RPBE predicts that a near-interface O dangling bond back-bonded to three Hf for amorphous HfO2 on monolayer WS2 (1.8 Å into the amorphous HfO2 from interface 1, total charge 0, reaction: O-H + H′2 → O-H′ + HH′) (remark: one path at one site in one model; an end point may not be fully relaxed; the path dips below its end; not checked against measurements) has an energy of the final state with respect to the neutral passivated site alone and a free H2 molecule of 0.43 eV.